Calculated properties

| Formula | Case | Functional | Remark | Result |
|---|---|---|---|---|
| gaseous SnMe3(NEt2) | name: (diethylamido)trimethyltin | B2GP-PLYP-D3(BJ)//ωB97X-D3(BJ) | not checked against measurements | vertical IP 7.42 eV; IP_ad 6.86 eV |
| gaseous ZnMe(OEt) | name: ethoxo(methyl)zinc | ωB97M-V//ωB97X-D3(BJ) | not checked against measurements | vertical IP 9.27 eV; IP_ad 8.87 eV |
| gaseous AlMe(NMe3) | name: methyl(trimethylamine)aluminium | r2SCAN-D4//ωB97X-D3(BJ) | not checked against measurements | vertical IP 6.11 eV; IP_ad 5.72 eV |
| gaseous HfF4(C2H4) | name: (ethylene)tetrafluorohafnium | ωB97M-V//ωB97X-D3(BJ) | not checked against measurements | vertical IP 11.71 eV; IP_ad (cation is a complex of weakly interacting fragments) 10.19 eV; EA_ad 1.17 eV; anion vertical detachment energy 2.69 eV |
| gaseous AlMePh | name: methyl(phenyl)aluminium | B2GP-PLYP-D3(BJ)//ωB97X-D3(BJ) | not checked against measurements | vertical IP 6.91 eV; IP_ad 6.02 eV; vertical electron affinity 0.70 eV; EA_ad 1.05 eV; anion vertical detachment energy 1.34 eV |
| gaseous PMe2(OtBu) | name: (tert-butoxy)dimethylphosphine | r2SCAN-D4//ωB97X-D3(BJ) | not checked against measurements | vertical IP 7.97 eV; IP_ad 7.21 eV |
| gaseous Ni(CO)2(N2) | name: dicarbonyl(dinitrogen)nickel | r2SCAN-D4//ωB97X-D3(BJ) | not checked against measurements; the double hybrid and the other functionals disagree | vertical IP 8.65 eV; IP_ad 8.43 eV; vertical electron affinity 0.99 eV; EA_ad 1.27 eV; anion vertical detachment energy 1.24 eV |
| gaseous CNMe | name: methyl isocyanide | B2GP-PLYP-D3(BJ)//ωB97X-D3(BJ) | - | vertical IP 11.34 eV; IP_ad 11.27 eV |
| gaseous MoFCl2 | name: dichlorofluoromolybdenum | ωB97M-V//ωB97X-D3(BJ) | not checked against measurements | vertical IP 9.48 eV; IP_ad 9.18 eV; vertical electron affinity 1.44 eV; EA_ad 2.14 eV; anion vertical detachment energy 2.91 eV |
| gaseous HfOCl | name: chlorooxohafnium | B2GP-PLYP-D3(BJ)//ωB97X-D3(BJ) | not checked against measurements | vertical IP 7.74 eV; IP_ad 7.66 eV; vertical electron affinity 1.83 eV; EA_ad 1.90 eV; anion vertical detachment energy 1.98 eV |
| gaseous Ru(dmbd)(CO) | name: carbonyl(2,3-dimethylbutadiene)ruthenium | PBE0-D3(BJ)//ωB97X-D3(BJ) | not checked against measurements | vertical IP 7.27 eV; IP_ad 6.71 eV; vertical electron affinity 0.45 eV; EA_ad 0.77 eV; anion vertical detachment energy 0.99 eV |
| gaseous ZnMe(NEtMe) | name: (ethylmethylamido)(methyl)zinc | CCSD(T)//ωB97X-D3(BJ) | not checked against measurements | vertical IP 7.55 eV; IP_ad 7.36 eV |
| gaseous HOI | name: hypoiodous acid | r2SCAN-D4//ωB97X-D3(BJ) | not checked against measurements | vertical IP 9.60 eV; IP_ad 9.57 eV; vertical electron affinity 0.72 eV; EA_ad 1.87 eV; anion vertical detachment energy 2.99 eV |
| gaseous AlCl2(OiPr) | name: dichloro(isopropoxo)aluminium | CCSD(T)//ωB97X-D3(BJ) | not checked against measurements | vertical IP 10.92 eV; IP_ad 9.99 eV; EA_ad 0.94 eV; anion vertical detachment energy 2.35 eV |
| gaseous SnH2(NH3) | name: amminedihydridotin | B2GP-PLYP-D3(BJ)//ωB97X-D3(BJ) | not checked against measurements | vertical IP 7.74 eV; IP_ad 7.28 eV; AEA to a weakly bound anionic complex of fragments 0.51 eV; negative-ion vertical detachment energy (ion made up of loosely held fragments) 1.32 eV |
| gaseous Ga(NMe2)2 | name: bis(dimethylamido)gallium | CCSD(T)//ωB97X-D3(BJ) | not checked against measurements | vertical IP 7.05 eV; IP_ad 6.19 eV; vertical electron affinity 1.14 eV; EA_ad 1.65 eV; anion vertical detachment energy 2.01 eV |
| gaseous Ru(N2) | name: (dinitrogen)ruthenium | ωB97M-V//ωB97X-D3(BJ) | not checked against measurements | vertical IP 7.15 eV; IP_ad 6.81 eV |
| gaseous Ga(CF3)3 | name: tris(trifluoromethyl)gallium | ωB97M-V//ωB97X-D3(BJ) | - | vertical IP 11.74 eV |
| gaseous CH2Br2 | name: dibromomethane | r2SCAN-D4//ωB97X-D3(BJ) | this method's mean absolute error is over its lab check's limit | vertical IP 10.09 eV |
| gaseous MoClBr3 | name: tribromochloromolybdenum | r2SCAN-D4//ωB97X-D3(BJ) | not checked against measurements | vertical IP 8.33 eV; IP_ad 8.31 eV; vertical electron affinity 1.89 eV; EA_ad 2.61 eV; anion vertical detachment energy 3.15 eV |
| gaseous Cr(PF3)2 | name: bis(trifluorophosphine)chromium | PBE0-D3(BJ)//ωB97X-D3(BJ) | not checked against measurements | vertical IP 6.82 eV; IP_ad 5.52 eV; vertical electron affinity 1.31 eV; EA_ad 1.50 eV; anion vertical detachment energy 1.70 eV |
| gaseous WO2(OMe)2 | name: dimethoxodioxotungsten | B2GP-PLYP-D3(BJ)//ωB97X-D3(BJ) | not checked against measurements; spin-contaminated | vertical IP 10.95 eV |
| gaseous ZrCpBr2 | name: dibromo(cyclopentadienyl)zirconium | ωB97M-V//ωB97X-D3(BJ) | not checked against measurements | vertical IP 6.95 eV; IP_ad 6.89 eV |
| gaseous SiEt2 | name: diethylsilicon | CCSD(T)//ωB97X-D3(BJ) | not checked against measurements | vertical IP 8.08 eV; IP_ad 7.64 eV; vertical electron affinity 0.41 eV; anion vertical detachment energy 0.61 eV |